{"compound": "removal of one neutral CO fragment from the free FeH(CO)₂⁻ ion to leave FeH(CO)⁻", "method": "ωB97M-V//ωB97X-D3(BJ)", "remark": "not checked against measurements; unsure, as CCSD(T) disagrees; spin-contaminated", "fragmentation energy at 0 K [eV]": 1.30}
{"compound": "reactant complex of the gas-phase reaction Hf(CH3CH(CH3)O)4 + SiH3OH → Hf(CH3CH(CH3)O)3(OSiH3) + CH3CH(CH3)OH", "system": "singlet; second reactant: a molecular model of a lone silanol, in its smallest model; surface modeled: silica", "method": "ωB97X-D3(BJ)", "distance between the Hf and O atoms whose bond is broken in the reaction [Å]": 2.10, "Mayer bond index of the Hf-O bond that the reaction cleaves": 0.54, "distance between the H and O atoms whose bond is broken in the reaction [Å]": 0.96, "Mayer bond index of the H-O bond that the reaction cleaves": 0.93, "Hf–O separation for the bond created by the reaction [Å]": 2.24, "Mayer bond order of the Hf–O bond formed in the reaction": 0.36}